First-principles data

1. a-In–Ga–Zn–O with cation ratio In:Ga:Zn = 1:3:6, O atom (bonded to 3 Ga and 1 Zn; 2.90 Å from the defect) at an O vacancy (charge +2; the missing O was bonded to 1 Ga and 3 Zn; nearest metals Zn at 1.9 Å, Zn at 2.4 Å, Ga at 2.8 Å, Zn at 3.0 Å and Zn at 3.1 Å): r²SCAN (remark: such values missed their lab check; a learned potential made the glass) ¹⁷O quadrupole coupling constant (C_Q) 1.95 MHz, electric field gradient asymmetry parameter 0.70
2. Br/Al(111) with 14.5 Br atoms nm⁻² adsorbed on the originally clean surface, lateral cell area of 0.83 nm²: r2SCAN+rVV10 (remark: a rebuilt layer, which a real surface needn't reach; from a provisional projection) average per-bond Br–Al ICOHP of introduced bromine (coordinated by 2 Al, at least one exceeding its height by more than 0.6 Å) -3.88 eV, average order of the Br–Al bonds as given by ICOBI for introduced bromine (coordinated by 2 Al, at least one exceeding its height by more than 0.6 Å) 0.53
3. bare (100) face of MgO, surface Mg atom (bonded to 5 O, and to O of the adsorbate; 0.1 Å above the adsorbate-free surface's top heavy atom; one of 2 alike) beside intact adsorbed CO2, 0.71 nm⁻² coverage: r2SCAN ΔSCF on r2SCAN+rVV10 geometries magnesium 2p3/2 core-electron binding energy shift (ΔCEBE) from the same level in the substrate 0.80 eV, initial-state term of ΔE<sub>B</sub>(Mg 2p3/2) relative to the substrate line 0.50 eV, final-state (screening) contribution to the Mg 2p3/2 binding energy shift from the substrate line 0.30 eV
4. EtCp adsorbed on Ni/Si-terminated NiSi(111): optB88-vdW//rev-vdW-DF2 (remark: the same calculation in rev-vdW-DF2 missed its lab check) E<sub>form</sub> using CH<sub>4</sub> gas and H<sub>2</sub> gas as references 5.16 eV
5. diamond cubic Si (Fd-3m), (Vac<sub>Si</sub>–Ge<sub>Si</sub>) defect complex, N↑ − N↓ equivalent to 0 μB at q = +2 and 1 μB at q = +1: HSE06 + one-dimensional multiphonon theory (remark: such values missed their lab check badly, and real capture can be far faster) direct non-radiative multiphonon capture cross-section for holes at room temperature, defect initially in charge state +1 1.7e-16 cm², direct non-radiative multiphonon capture cross-section for holes at 150 K, defect initially in charge state +1 6.9e-17 cm², direct non-radiative multiphonon capture cross-section for holes at 450 K, defect initially in charge state +1 2.3e-16 cm², nonradiative hole capture coefficient at room temperature, direct multiphonon emission, for a centre initially in charge state +1 2.7e-09 cm³/s, E<sub>a</sub> of the hole-capture cross-section σ<sub>p</sub>(T) around 300 K (initial charge state q = +1) 0.02 eV
6. one Rh atom on free-standing monolayer h-BN with a single B vacancy whose 3 rim atoms are replaced by O, at its deepest site: r2SCAN+rVV10 distance from the sheet's mid-plane 1.95 Å, net Bader charge of Rh 0.13 e, local magnetic moment on the Rh atom from Hirshfeld partitioning 0.96 Bohr magnetons, total magnetic moment 1 Bohr magnetons, minimum Rh–N distance 2.11 Å, minimum Rh–B distance 2.28 Å
7. a-In–Ga–Zn–O with cation ratio In:Ga:Zn = 5:1:3, In atom (neighbours O at 2.11, 2.18, 2.19, 2.19, 2.28 and 2.52 Å; nearest metal Zn at 3.03 Å; 4.16 Å from the defect) at interstitial H (charge 0; as H on metal; nearest metals Zn at 1.7 Å, In at 2.2 Å, Zn at 2.6 Å, Ga at 3.0 Å and Ga at 3.2 Å): HSE06 on r2SCAN geometries (remark: a learned potential made the glass; the structure isn't a minimum in HSE06; this method's Ga and In couplings were 30 to 70% too small in two measured radicals; the isotropic part lacks core polarization; this form is never the stable one in HSE06) ¹¹⁵In Fermi contact hyperfine coupling -26.6 MHz, ¹¹⁵In hyperfine interaction along the principal axis of weakest coupling -23.2 MHz, middle eigenvalue of the In-115 hyperfine matrix (ordered by magnitude) -28.0 MHz, principal value of A(¹¹⁵In) with the largest magnitude -28.5 MHz
8. gaseous (SiF3)2O⁻, doublet, anion of: hexafluorodisiloxane: ωB97X-D3(BJ) (remark: the ion is at best metastable) minimum Hirshfeld atomic charge q(F) -0.30 e, most positive stockholder (Hirshfeld) charge of any F atom -0.22 e, minimum Hirshfeld atomic charge q(Si) 0.32 e, most positive stockholder (Hirshfeld) charge of any Si atom 0.57 e, O partial atomic charge (Hirshfeld) -0.40 e, lowest Hirshfeld spin population among the fluorine atoms 0.01